Simulation summary

We ran HSE06+D3 on monoclinic C6H6IP [P2_1/m, No. 11] (-2.4% strain along [010], no Poisson relaxation) and found that its mean nearest-neighbor separation is 1.247 Å, its min. P–1NN distance is 1.716 Å and its largest P–ligand distance in the first coordination shell is 1.722 Å.
We ran r²SCAN on cubic TaRuFeIn [F-43m, No. 216] (with the lattice vectors of TaRuFeAl) and found that its mean nearest-neighbor separation is 2.608 Å and its mean In-site bond distance (CN = 8) is 2.608 Å.
We ran r²SCAN on Ta6FeP2 [P-62m] (+2.25% shear strain between [1-100] and [11-20]) and found that its mean nearest-neighbor separation is 2.550 Å, its min. Fe–1NN distance is 2.425 Å and its largest Fe–ligand distance in the first coordination shell is 2.446 Å.
We ran r²SCAN on TiRu7 [Fm-3m] (on the lattice of TiCo7) and found that its mean nearest-neighbor separation is 2.521 Å and its mean Ru-site bond distance (CN = 12) is 2.521 Å.
We ran HSE on orthorhombic Rb2TaNbO6 [Imm2, No. 44] (with the lattice vectors of K2TaNbO6) and found that its mean nearest-neighbor separation is 2.088 Å and its mean Rb-site bond distance (CN = 12) is 2.829 Å.
We ran r²SCAN on orthorhombic SrCuO2 ([001]–[100] shear strain: +2.25%) and found that its mean nearest-neighbor separation is 2.043 Å, its min. Sr–1NN distance is 2.488 Å and its largest Sr–ligand distance in the first coordination shell is 2.701 Å.
When orthorhombic Pt5Cu2Al7 [Cmmm, No. 65] (with the lattice vectors of Ni5Cu2Al7) is calculated with GGA-PBEsol, the mean nearest-neighbor separation is 2.464 Å and the mean Pt-site bond distance (CN = 8) is 2.512 Å.
When trigonal In6AsP5 [P31m, No. 157] ([11-20]–[1-100] shear strain: +1.5%) is calculated with HSE, the mean nearest-neighbor separation is 2.557 Å, the min. P–1NN distance is 2.543 Å and the largest P–ligand distance in the first coordination shell is 2.566 Å.
We ran r²SCAN on CrIr3Rh2 [Amm2] and found that its mean nearest-neighbor separation is 2.638 Å, its unit cell dimension a is 4.305 Å, its lattice parameter b is 2.708 Å, its cell parameter along the c axis is 14.03 Å and its mean Rh-site bond distance (CN = 12) is 2.686 Å.
We ran r²SCAN on orthorhombic Al5SeS4 [Immm, No. 71] (with the lattice vectors of Sc5SeS4) and found that its mean nearest-neighbor separation is 2.561 Å and its mean Al-site bond distance (CN = 6) is 2.631 Å.
We ran HSE on tetragonal Ga2S2Te [I4_1md, No. 109] (+1% strain along [100], no Poisson relaxation) and found that its mean nearest-neighbor separation is 2.352 Å, its min. Ga–1NN distance is 2.299 Å and its largest Ga–ligand distance in the first coordination shell is 2.566 Å.
When cubic PbLa2O4 [Fd-3m, No. 227] (with the lattice vectors of BaLa2O4) is calculated with HSE, the mean nearest-neighbor separation is 2.473 Å and the mean Pb-site bond distance (CN = 4) is 2.552 Å.
When a sheet of GeBiSbSe4 is calculated with r²SCAN, the mean nearest-neighbor separation is 2.795 Å, the vertical height h between the lowest and highest atoms is 10.21 Å, the unit cell dimension a is 4.061 Å, the lattice parameter b is 7.046 Å and the mean distance between the Se site and its first-shell neighbors is 2.900 Å.
When Fe3Se4 [P63/m] (on the lattice of Ti3Se4) is calculated with GGA-PBEsol, the mean nearest-neighbor separation is 2.336 Å and the mean Fe-site bond distance (CN = 6) is 2.508 Å.
We ran r²SCAN on monoclinic Na2Sn3GeTe6 [C2/m, No. 12] (with the lattice vectors of Ag2Sn3GeTe6) and found that its mean nearest-neighbor separation is 3.002 Å and its mean Na-site bond distance (CN = 6) is 3.060 Å.
We ran r²SCAN on HgSnBi2 [Fm-3m] (on the lattice of CdSnBi2) and found that its mean nearest-neighbor separation is 3.341 Å and its mean Hg-site bond distance (CN = 8) is 3.341 Å.